Simulation summary

TlBiF6 (#148)
functional: HSE
calculated smallest direct gap: 4.364 eV

TlRb2NaBr6 (#148), in the unit cell of NaRb2TlCl6
functional: vdW-DF3-opt1
calculated smallest direct gap: 1.564 eV